Simulation summary

formula  symmetry  method  remark  mixing energy relative to K<sub>2</sub>NaIrH<sub>6</sub> and Ag<sub>2</sub>NaIrH<sub>6</sub> in the Fm-3m structure [meV per atom]
AgH<sub>6</sub>IrKNa  F-43m  RPA@r2SCAN  doubtful: the cell and its end members may not have kept one structure  22.95